| Formula | System | Method | Remark | Result |
|---|---|---|---|---|
| freestanding (001)-oriented monoclinic Hf₀.₅Zr₀.₅O₂ (P21/c) thin film with a thickness of 6 cation layers | Hf and Zr in alternate planes, 2×1 cell, bare, doped with 1 Y for Hf and 1 interstitial H per 53 Å² cell, dopants in the middle layers | PBEsol on r²SCAN+rVV10 geometries | not checked against measurements | solution energy (taking up bixbyite Y2O3 and H2O and giving off monoclinic HfO2) 0.017 eV per Y |
| vacuum-separated HfO₂ (101) slab containing 6 cation planes and constructed from the tetragonal structure (space group P42/nmc) | indexed on a 3.6 × 3.6 × 5.2 Å cell, with 2 H2O taken up on each face, doped with 2 Y for Hf and 1 O vacancy per 45 Å² cell, dopants in the outermost cation layer at the face with the lower vacuum level before doping | LDA on r²SCAN+rVV10 geometries | not checked against measurements; includes the doped film's leaving its phase | solution energy (taking up bixbyite Y2O3 and giving off monoclinic HfO2) -0.663 eV per Y |
| unsupported 6-cation-layer slab model of the (111) surface of cubic fluorite CeO₂ (Fm-3m) | 2 Y_Ce and 1 V_O in a bare 1×2 cell of 102 Å², dopants in the first subsurface cation layer | r²SCAN+rVV10 | not checked against measurements | solution energy (taking up bixbyite Y2O3 and giving off fluorite CeO2) 0.241 eV per Y; change on doping in the vacuum-level step (face near the dopants minus far face) -0.42 eV |